Simulation summary

compound	space group	system	theory	remark	initial-state Ti 2p BE shift vs. pristine bulk (one atom, 2.2 Å from defect center) [eV]	initial-state Ti 2p BE shift vs. pristine bulk (one atom, 2.3 Å from defect center) [eV]	titanium 2p initial-state chemical shift in binding energy, referenced to the perfect lattice and averaged over the 2 atoms in the lower-valued of 2 distinct sets lying 3.9 Å from the centre of the defect [eV]	mean Ti 2p BE shift vs. defect-free bulk in the initial-state approximation (2 atoms 3.9 Å from the defect centre, higher-valued of 2 groups at this distance) [eV]
anatase TiO2	I4_1/amd, #141	F–vacancy complex (FO–VTi), net charge -3 e	r2SCAN	such values missed their lab check, which had only other elements	-0.43	-0.45	-0.83	-0.60